Simulation summary

Q: What does CCSD(T)//ωB97X-D3(BJ) give for dissociative electron capture by gaseous MoOI2 to give MoI2 + O⁻ (remark: not checked against measurements; some of this molecule's thresholds have a large triples correction)?
A: The minimum energy thermochemically required for the reaction at 0 K is 5.33 eV.

Task: estimate the r2SCAN+rVV10 result for the 8-cation-layer unsupported (100) slab of anatase TiO2 (space group I41/amd) (after in-plane lattice relaxation, areas referred to the as-cut slab, bare surfaces) (remark: not checked against measurements; the k-mesh can miss a band edge).
Answer: ionization energy averaged over both surfaces 7.38 eV, mean of the top- and bottom-surface EAs 4.75 eV and calculated bandgap energy (counting any surface states) 2.63 eV

Q: What does r2SCAN+rVV10 give for the reaction Si2H6(g) → SiH3* + SiH3* (dissociative adsorption; the two halves go to the two atoms of one dimer) at whichever two nearby dimer atoms give the lowest path (bare Si and bare Si) on clean silicon (001) surface with a 2×1 reconstruction (2.36 nm² supercell)?
A: The Si-Si distance at the transition state (a bond that the reaction forms, shorter of two) is 2.51 Å, the Si-Si distance at the transition state (a bond that the reaction forms, longer of two) is 2.66 Å, the d(Si–Si) at the TS (bond cleaved) is 2.49 angstrom and the lower bound on the imaginary frequency of the transition state is 237 cm-1.

Task: estimate the HSE06//r2SCAN+rVV10 result for hydroxylated α-Al2O3(0001), with 15.3 bridging OH per nm² (remark: a thin slab's edges, which may be those of its other face).
Answer: absolute VBM position (vacuum level = 0) -6.31 eV

Q: What does optB88-vdW//rev-vdW-DF2 give for the reaction Zn(C2H5)* + H* → Zn* + C2H6* on Ru(0001) precovered with 11.8 O per nm² (supercell area of 1.02 nm²) (remark: the same calculation in rev-vdW-DF2 missed its lab check on clean surfaces' barriers; the barrier may be too low, as DFT didn't follow the whole path; DFT didn't follow the whole path)?
A: The activation barrier with respect to the separately adsorbed reactants is 1.45 eV and the reverse activation energy relative to the separately adsorbed products is 1.39 eV.

Q: What does r2SCAN ΔSCF give for an In atom (with a share of the trapped electrons; neighbours O at 2.11, 2.12 and 2.21 Å; nearest metal Zn at 2.66 Å; 4.05 Å from the defect) at interstitial H (charge -1; as a hydroxyl; nearest metals Zn at 2.5 Å, Zn at 2.6 Å, In at 2.6 Å, In at 2.8 Å and Ga at 2.8 Å) in amorphous In-Ga-Zn oxide (In:Ga:Zn = 2:1:1) (remark: not checked against measurements; a learned potential made the glass; metals trap two of the electrons, and in HSE06 such forms are almost never as stable as charge +1; includes a lasting rearrangement of the glass; without the cell's charged background, about 0.2 eV higher per unit of positive charge)?
A: The EB(In 3d) − ⟨EB(In 3d, defect-free film)⟩ is -0.17 eV.

Q: What does r2SCAN ΔSCF on r2SCAN+rVV10 geometries give for a surface Ga atom (bonded to 3 O, and to C of the adsorbate; 2.2 Å below the adsorbate-free surface's top heavy atom) beside intact adsorbed CO on amorphous InGaZnO4 with 6.9 OH per nm² (coverage 0.86 per nm²) (remark: its lab check passed, but had no case like this; one small patch, and a learned potential made the glass; the surface is metastable, as it has a lower form; its calibration, in a metal, may not carry over; at best metastable, as a reacted form is lower; a bond of the surface opens)?
A: The Ga 2p3/2 core-electron binding energy (CEBE) from the adsorbate-free substrate's vacuum level on a scale anchored to one measured line is 1122.03 eV.

Q: What does r2SCAN give for Sn on Al's site in CuAl2 (I4/mcm) (rich limits set by the pure elements or spontaneous vacancies, ignoring other compounds) (remark: not checked against measurements)?
A: The E_sol(Sn), Cu-rich, μ_Sn = E_bulk(Sn) is 0.46 eV and the E_sol(Sn), Al-rich, μ_Sn = E_bulk(Sn) is 0.70 eV.

Q: What does r2SCAN give for an O atom (bonded to 2 In and 2 Zn; 3.50 Å from the defect) at an O vacancy holding one H (charge -1; as H on metal; the missing O was bonded to 2 In, 1 Ga and 1 Zn; nearest metals In at 1.5 Å, In at 1.8 Å, In at 2.6 Å, In at 2.8 Å and Ga at 3.4 Å) in amorphous In-Ga-Zn oxide (In:Ga:Zn = 2:3:1) (remark: not checked against measurements; a learned potential made the glass; metals trap two of the electrons, and in HSE06 such forms are almost never as stable as charge +1; without the cell's charged background, about 0.2 eV higher per unit of positive charge; with the core hole its sign may differ)?
A: The O 1s XPS binding energy shift (initial-state approximation) referenced to the mean of all O sites in the defect-free film is 0.30 eV and the change in the atom's initial-state O 1s binding energy on introducing the defect is -0.03 eV.

Q: What does CCSD(T)//ωB97X-D3(BJ) give for the dissociation of IrCl(OH) into Ir(OH) and Cl in the gas phase (remark: not checked against measurements)?
A: The BDE at 0 K is 3.97 eV.

Task: estimate the HSE06 result for F adsorbed on free-standing monolayer 1T-SnSe2 (remark: the same atoms are lower as another defect; such values missed their lab check).
Answer: transition level ε(0/+1) measured from the VBM 0.86 eV, transition level ε(0/+1) measured down from the CBM 0.66 eV, (+1/0) transition level referenced to vacuum -5.72 eV, transition level ε(−1/0) measured from the VBM 0.90 eV, transition level ε(−1/0) measured down from the CBM 0.62 eV and (0/-1) transition level referenced to vacuum -5.67 eV

Q: What does RPBE//r2SCAN+rVV10 give for the etch step *Mo + *OH + HF(g) → *Mo-F + H2O(g) (HF turning OH into H2O; once the site has reacted with 1 HF) on Mo(110), with half a layer of O in threefold hollows (2×1) (1.12 nm² supercell) (remark: not checked against measurements; a better way to the gas may need less; a lower path may exist)?
A: The maximum energy climb along the path through desorption, from any state to a later one is 0.53 eV.

Task: estimate the r2SCAN + harmonic transition-state theory result for an unsaturated bond on a Si atom bonded to three C atoms, close to the interface of SiO2 on the polar faces of 4H-SiC, model 3 (0.6 Å into the 4H-SiC from interface 1, the Si face, (0001), of 4H-SiC against SiO2, total charge 0, reaction: Si• + H2 → Si-H + H) (remark: one path at one site in one model; the released atom ends up bonded, not free; the reactants have a lower arrangement; only H's modes are counted; no tunnelling; the same calculation in HSE06 missed its lab check).
Answer: forward kinetic isotope effect, kH/kD, at 125 °C 3.8 and forward kinetic isotope effect, kH/kD, at 400 °C 2.7

Task: estimate the r2SCAN-D4/SMD//B3LYP-D4 result for the aqueous cleavage of the Si-H bond of SiH(SiH3)2-H (a cluster model of silicon) by HO2⁻ (keeping its O-O bond) (1 M etchant, 3 more waters treated explicitly, associative channel) (remark: this method missed its lab check; the change with temperature is unreliable).
Answer: lg(k/s⁻¹) per bond from Eyring theory at 80 °C and c(etchant) = 1 mol/L 3.2

Task: estimate the CCSD(T)//ωB97X-D3(BJ) result for dissociative electron attachment to gas-phase CaCl2 yielding CaCl⁻ + Cl (remark: not checked against measurements).
Answer: minimum energy thermochemically required for the reaction at 0 K 3.68 eV

Task: estimate the ωB97M-V//ωB97X-D3(BJ) result for the gas-phase dissociation GaMe2(nPr) → GaMe2 + nPr (remark: not checked against measurements).
Answer: BDE at 0 K 3.05 eV

Q: What does r2SCAN give for a Zn atom (bonded to 4 O at 1.92 to 2.09 Å) in amorphous In-Zn oxide (In:Zn = 1:5) (defect-free, quenched sample 2) (remark: such values missed their lab check; a learned potential made the glass)?
A: The nuclear quadrupole coupling constant C_Q of ⁶⁷Zn is 27.5 MHz and the asymmetry ηQ of the quadrupole coupling tensor is 0.83.

Task: estimate the LC-ωPBE-D3(BJ)/SMD//B3LYP-D4 result for the aqueous cleavage of the Si-Ge bond of Si(OSiH3)3-GeH3 (a cluster model of SiGe under its native oxide) by water (3 further explicit waters, in pure water, associative path) (remark: this method missed its lab check).
Answer: ΔG of the reactant complex vs. separated reactants (25 °C) 26.4 kJ/mol, activation free energy from the separated reactants to the first transition state (Si–O bond formation) at 25 °C 51.9 kJ/mol, Gibbs free energy of the first intermediate (adduct) relative to the separated reactants at 25 °C 49.7 kJ/mol, relative Gibbs energy of TS2 (Si-Ge cleavage and H transfer, 25 °C, separated reactants = 0) 105.6 kJ/mol, ΔG(IM2) relative to isolated reactants (bond cleaved, new group on central atom, T = 25 °C) 70.9 kJ/mol and Gibbs free energy of the product complex relative to the separated reactants at 25 °C -81.9 kJ/mol

Task: estimate the CCSD(T)//ωB97X-D3(BJ) result for dissociative electron capture by gaseous GaCl3(PH3) to give GaCl2(PH3) + Cl⁻ (remark: not checked against measurements).
Answer: minimum energy thermochemically required for the reaction at 0 K 0.87 eV

Q: What does r2SCAN+rVV10 give for the reaction In(acac)2* + F* + Sn(acac)2(g) → In(acac)3* + SnF(acac)(g) at a top In atom (originally bonded to 3 O and 3 F) on fluorinated bixbyite In2O3(111), with 3.4 F per nm² (1.78 nm² cell) (remark: not checked against measurements; a state may be metastable)?
A: The energy change on ligand uptake is 0.36 eV.

Task: estimate the rev-vdW-DF2 result for the reaction H2* + Cl* → HCl* + H* on Si-terminated C54-TiSi2(111) (remark: DFT didn't follow the whole path).
Answer: hydrogen–hydrogen distance in the transition structure (bond being broken) 1.08 angstrom, H-Cl bond length in the transition state (forming bond) 1.52 angstrom, rigid-slab imaginary frequency at the first-order saddle point, given as a positive number 591 cm-1, net adsorbate charge at the transition state from Bader analysis -0.56 e and zero-point energy contribution to the forward activation barrier -0.02 eV

Task: estimate the PBEsol on rescaled r2SCAN geometries result for a freestanding 1.14 nm thick membrane with (112) surface orientation, made of Al3Ti (#139) (D022 structure, 5 atomic layers, 300 K, current along [11-1]) (remark: not checked against measurements; functionals differ widely on its moments).
Answer: ballistic Landauer conductance per unit width at μ − EF = -0.2 eV 7.16 G₀/nm, ballistic Landauer conductance per unit width at μ − EF = -0.1 eV 6.39 G₀/nm, ballistic Landauer conductance per unit width at μ − EF = +0.1 eV 7.39 G₀/nm and ballistic Landauer conductance per unit width at μ − EF = +0.2 eV 5.89 G₀/nm

Q: What does HSE06 give for a Na-on-Ga substitution (Na_Ga) in corundum-type Ga2O3 (remark: a charge may not be stable)?
A: The zero-phonon transition energy for electron capture by the q = -1 defect is 3.37 eV, the lattice relaxation energy for electron capture by the -1 charge state is 1.33 eV, the ⟨ħω⟩ (e⁻ capture, initial q = -1) is 63 meV, the lower bound on the Huang–Rhys factor S for electron capture in charge state -1 is 21.1, the classical CC-diagram barrier to nonradiative electron trapping by a defect of charge -1 is 0.78 eV and the emission maximum assuming radiative electron capture by a center of charge -1 is 2.04 eV.

Q: What does ωB97M-V//ωB97X-D3(BJ) give for the gas-phase dissociative ionization e⁻ + SnMe3(acac) → SnMe3 + acac⁺ (rearranged) + 2 e⁻ (acac: acetylacetonato) (remark: not checked against measurements)?
A: The minimum energy thermochemically required for the reaction at 0 K is 11.56 eV.

Q: What does rev-vdW-DF2 give for the band of the O-H stretch of OH bonded to Si (2 modes per cell) at the reacting site before the step O-H* + Ru(EtCp)(dmpd) → O-Ru(EtCp)* + Hdmpd (dmpd = 2,4-dimethylpentadienyl) on α-cristobalite SiO2(101) with 4.9 single silanols per nm² (1.6 nm² cell) (remark: such values missed their lab check in r2SCAN+rVV10)?
A: The intensity-weighted band centre (harmonic) is 3622 cm-1.

Q: What does rev-vdW-DF2 give for dissociation of adsorbed CH3NCH2 into adsorbed CH2NCH2 and an adsorbed H atom on Si-terminated PtSi(011) (axes b < a < c) (remark: the barrier may be too low, as DFT didn't follow the whole path)?
A: The C-H separation at the saddle point for the dissociating bond is 1.98 angstrom, the rigid-slab imaginary frequency at the first-order saddle point, given as a positive number is 102 cm-1, the net adsorbate charge at the transition state from Bader analysis is -0.94 e and the zero-point energy contribution to the forward activation barrier is -0.14 eV.

Task: estimate the r2SCAN ΔSCF on r2SCAN+rVV10 geometries result for a surface O atom (bonded to Y, and to Mo of the adsorbate; 1.0 Å above the adsorbate-free surface's top heavy atom) beside the adsorbed product of the step O-H* + MoO2Cl2 → O-MoO2Cl* + HCl on (111) facet of Y2O3 in the bixbyite structure, hydroxylated to 3.1 bridging OH per nm² (areal coverage of 0.52 per square nanometer) (remark: its lab check passed, but had no case like this; the product may have lower forms).
Answer: initial-state part of BE(O 1s) − BE(substrate O 1s) 2.86 eV

Q: What does r2SCAN with spin–orbit coupling give for Hg (P6/mmm) (r2SCAN structure) (remark: the lattice has imaginary phonons at 295 K in one or more functionals)?
A: The ρ₀λ product along a (constant mean free path approximation) is 26.5 ×10⁻¹⁶ Ω m², the ρ₀λ product along c (constant mean free path approximation) is 37.6 ×10⁻¹⁶ Ω m² and the product of bulk resistivity and electron mean free path ρ0λ (constant λ, conductivity averaged over directions) is 29.4 ×10⁻¹⁶ Ω m².

Task: estimate the HSE06 result for a Si-on-Ge substitution (Si_Ge) in alpha-GeSe (#62).
Answer: only stable charge state 0.00 e

Task: estimate the rev-vdW-DF2 result for subsurface interstitial N under the Ir(111) surface (1.7 N atoms/nm², most stable site 2.15 to 4.3 Å deep).
Answer: maximum displacement of the host atoms 0.46 angstrom and energy penalty for host lattice deformation 1.75 eV

Task: estimate the TASK result for an O vacancy near the interface of Al2O3 on Al0.25Ga0.75N(0001) (2.9 Å into the amorphous Al2O3 from interface 2, the N face, (000-1), of Al0.25Ga0.75N against Al2O3, at a site bonded to 3 Al) (remark: one site in one model; a metastable level in HSE06; the same calculation in HSE06 missed its lab check).
Answer: trap energy ET − EV for the +1/0 transition, with respect to the Al0.25Ga0.75N valence band 1.32 eV

Task: estimate the PBEsol result for a single Mo adatom on two layers of pseudomorphic Cu on Rh(111) (remark: not checked against measurements; the adatom is metastable, as it's lower once it enters or rearranges the surface; a lower route may have been missed; functionals disagree on its spin; the added element's arrangement is assumed).
Answer: hopping barrier along the easiest diffusion direction 0.120 eV